DFT results

* ZrPt₂Se₄Te₂ (P3m1), scandium at the zirconium position, sublattice concentration 1/4: vdW-DF2 DOS within ~0.4 eV of E_F 0.235 states/eV per atom
* SrLa5In6 (Immm), neutral Sr-on-La antisite (site 2 of 3), 24-atom cell: DFT-HSE06 DOS within ~0.4 eV of E_F 0.523 states/eV per atom
* Sc3Zr (P-6m2), Nb substituting for Zr, 1 in 9: r2SCAN+SOC DOS within ~0.4 eV of E_F 1.513 states/eV per atom
* A15 niobium-germanium (Pm-3n): mBEEF DOS within ~0.4 eV of E_F 1.071 states/eV per atom
* Pd3In (Pm-3m), Ge substituting for In, 1 in 8: DFT (LDA) DOS within ~0.4 eV of E_F 0.758 states/eV per atom
* Ti₃NbGe₅Si₃ (P2), neutral germanium monovacancy (next to 5 Ge, 2 Nb and 3 Ti), 36 atoms per supercell: DFT-PBEsol DOS within ~0.4 eV of E_F 0.412 states/eV per atom
* V3WRu2 (Cmmm): DFT (LDA) DOS within ~0.4 eV of E_F 1.009 states/eV per atom
* Ca6NiAs2 (P-62m), neutral As vacancy, 27-atom cell: optB88-vdW DOS within ~0.4 eV of E_F 0.541 states/eV per atom
* SrTaIr (P4/nmm): DFT-PBEsol DOS within ~0.4 eV of E_F 0.760 states/eV per atom
* Y₂SiS (I4₁/amd): DFT-HSE06 DOS within ~0.4 eV of E_F 0.159 states/eV per atom, G_VRH 55.22 GPa, Hill-averaged Young's modulus 134.0 GPa, elastic tensor component C11 192.8 GPa, elastic tensor component C12 24.37 GPa, elastic tensor component C13 22.76 GPa
* Sr₂MgPd₄Sb₃ (P-4m2): DFT-PBEsol DOS within ~0.4 eV of E_F 0.431 states/eV per atom
* Zr₂PdNi₃Al₂ (P3m1), tin at the aluminum position (next to 3 Ni and 3 Pd), sublattice concentration 1/8: MS0 DOS within ~0.4 eV of E_F 0.571 states/eV per atom
* SrAu8Ag3 (Cm), Li substituting for Ag (next to 3 Ag, 12 Au and 1 Sr), 1 in 9: DFT-r2SCAN DOS within ~0.4 eV of E_F 0.240 states/eV per atom
* Hf₃Ni₄Ge₂Si₂ (Immm): vdW-DF-C09 DOS within ~0.4 eV of E_F 0.371 states/eV per atom
* NbNiSn (F-43m): DFT-r2SCAN DOS within ~0.4 eV of E_F 1.119 states/eV per atom
* BaAu6Si8 (R-3), Ge substituting for Si (6-fold site), 1 in 16: MS-B86bl DOS within ~0.4 eV of E_F 0.347 states/eV per atom
* NbS (P-3m1), Mo substituting for Nb, 1 in 18: DFT-PBEsol DOS within ~0.4 eV of E_F 0.611 states/eV per atom
* WC-type niobium nitride, lithium at the niobium position, sublattice concentration 1/18: DFT-r2SCAN DOS within ~0.4 eV of E_F 0.216 states/eV per atom
* Ba₃Mg₂In₇ (C2/m), neutral magnesium monovacancy, 36 atoms per supercell: DFT-r2SCAN DOS within ~0.4 eV of E_F 0.445 states/eV per atom
* Ta₃NbW₂Ru₂ (Pmm2): optB88-vdW DOS within ~0.4 eV of E_F 0.562 states/eV per atom
* TiPtS4 (P-3m1), neutral Pt vacancy, 24-atom cell: rev-vdW-DF2 DOS within ~0.4 eV of E_F 0.413 states/eV per atom
* UPdGa (P31m), neutral Pd vacancy (next to 6 Ga and 3 U), 27-atom cell: DFT-PBEsol DOS within ~0.4 eV of E_F 1.928 states/eV per atom, spin polarization near E_F 63.09 %, cell spin magnetic moment 19.42 μB, maximum spin magnetic moment on a single atom 1.950 μB
* ZrGaAl2 (P4/mmm), Hf substituting for Zr, 1 in 8: WC DOS within ~0.4 eV of E_F 0.439 states/eV per atom
* TaW2S5Se (Cm), P substituting for S (site 3 of 3), 5% P: HSE12s DOS within ~0.4 eV of E_F 0.326 states/eV per atom